[PET-OMat-S (machine-learned potential)] CaSiP2O8 (C2/c), -3.6% uniaxial strain along [001]: volume per atom = 11.2 Å3/atom
[PBEsol] CaPbP2O8 (C2/c), on the lattice of CaGeP2O8: mean distance to the closest neighbouring atom = 1.639 Å, average of the 6 shortest interatomic distances from the Pb site = 2.125 Å
[rev-vdW-DF2] Ti-Mo compound TiMo₂ (P6₃/mmc): density of states N(E) averaged over approximately E_F ± 0.4 eV = 0.812 states/eV per atom
[HSE06] KRbU2O6 (Fm-3m), +2% uniaxial strain along [111]: calculated band gap E_g = 3.39 eV
[rVV10] AgTaF₆ (silver tantalum fluoride) (P4₂/mcm): calculated band gap E_g = 3.19 eV
[r2SCAN] Sc-Ru-Fe-Co compound Sc₆Ru₄FeCo (P4/mmm), uniaxial strain ∥ [100]: +3%, transverse dimensions constant: magnetization M = 0.22 Bohr magnetons per atom
[WC] Au₂HgSiS₃Se (Cm): electron effective mass m* = 0.39 m_0
[PBEsol] BaSrScNbO₆ (R3) (remark: doubtful: two programs disagree under PBEsol): harmonic average of the effective mass of holes over crystal directions = 2.807 m_0